Simulation summary

Ti₂VN₃(001) surface [#139], 12.5-Å-thick slab / r2SCAN / surface energy γ: 1.16 J/m2
NbPS [#71], neutral sulfur-on-phosphorus antisite (S_P), relative to the pure elements, supercell of 30 atoms / PBE / formation enthalpy: 0.46 eV
GaAl5P2Sb4 [Cm], neutral Sb vacancy (site 2 of 4), 36-atom cell, from the pure elements / PBEsol (remark: doubtful) / formation enthalpy: 2.34 eV
WC-type MoN(11-20) surface [#187], 7.1-Å-thick slab / LDA (remark: doubtful: it includes the strain energy of another functional's geometry) / surface energy γ: 2.63 J/m2
ordered Hf₀.₅Zr₀.₅Se₂ [#12], ultrathin sheet, 2-layer / PBEsol (remark: doubtful) / electron effective mass: 0.32 m₀
ZnCl₂ [#166], ultrathin sheet, 4-layer / PBE+D3(BJ) / average nearest-neighbor distance: 2.469 Å / out-of-plane distance between the outermost atoms: 20.28 Å / mean spacing of neighbouring layers: 5.842 Å
ordered Sn₀.₅Si₀.₅C [#156] / PBEsol / lattice parameter along the a axis: 3.314 Å / c-axis lattice parameter: 5.483 Å
B3 AlAs / GFN1-xTB (tight binding) / longitudinal sound velocity v_l (polycrystalline): 5.161 km/s / transverse elastic wave velocity in the polycrystal: 2.655 km/s / Debye temperature (elastic): 317.3 K [measured: longitudinal speed of sound 5.7 km/s (approximate, derived from GaAs/AlAs superlattice line frequencies with elastic model, along growth axis, Raman folded acoustic phonons), Debye temperature 417 K (sphalerite)]
InGaAlP₃(11-20) surface [#156], 4.0-Å-thick slab / WC / EA: 3.66 eV
CdI2-type HfSe₂, ultrathin sheet, 5-layer / PBE+D3(BJ) / EA: 5.09 eV
HfTa₂NbC₄ [#65], neutral tantalum-on-niobium antisite (Ta_Nb), 32-atom supercell / r2SCAN / mean outward NN displacement Δr around the defect: -0.015 Å / largest host-atom relaxation distance: 0.018 Å
RbSbF₆(11-20) surface [#148], 3.9-Å-thick slab / PBEsol / ionization potential: 9.50 eV
NbNiAl₂ [#119] / PBE / min. optical phonon freq. at Γ (imag. as negative): 128.0 cm⁻¹
In2Ga2AlAs5 [Cm], Hg substituting for In (site 1 of 2), 1 in 6 / PET-MAD-S 1.6 (machine-learned potential) / substitution energy E_sub: 1.30 eV
B4 ZnO(10-10) surface, 5.7-Å-thick slab / r²SCANh+D4 / EA: 4.03 eV [measured: electron affinity 4.6 eV (single crystal, (10-10) face, sputtered and annealed, extrapolated to time zero after annealing, ARUPS)]
PdNi₂(001) surface [#15], 4.2-Å-thick slab / PBEsol / density of states within about 0.2 eV of the Fermi energy: 1.899 states/eV per atom / spin polarisation near the Fermi level: -77.38 % / maximum atom-resolved spin moment: 0.795 μB
CuAu-ordered Al₀.₅Ga₀.₅As [#115] / LDA (VWN) (remark: doubtful: it includes the strain energy of another functional's geometry) / E_mix (ref. GaAs and AlAs, both F-43m): 4.815 meV per atom
ordered In₀.₇₅Al₀.₂₅P₀.₇₅Sb₀.₂₅ [#25] / GFN1-xTB (tight binding) / volume per atom: 26.4 Å³ per atom
CoCl2, Li substituting for Co in a sheet, 14.3% Li / HSE03 / EA: 7.81 eV
MoSi2-type Hf₂Cu, neutral copper-site vacancy (V_Cu), 27-atom supercell / r2SCAN / mean outward NN displacement Δr around the defect: 0.017 Å / largest host-atom relaxation distance: 0.110 Å
SrN₂ [#139], neutral nitrogen-site vacancy (V_N), supercell size: 24 atoms, chemical potential limit: N-rich / PBEsol (remark: doubtful: it includes the strain energy of another functional's geometry) / formation enthalpy: 1.06 eV
ordered Si₀.₅Ge₀.₅(0001) surface [#166], 12.9 Å film with H-terminated surfaces / r2SCAN (remark: doubtful: it includes the strain energy of another functional's geometry) / surface formation energy with respect to the bulk and H₂ molecules: 0.285 J/m2
gamma-P₃N₅(100) surface, 3.9-Å-thick slab / r2SCAN / surface energy γ: 2.88 J/m2
Ta₄Nb₄C₅P₃ [#8] / PBEsol / volume per atom: 13.1 Å³ per atom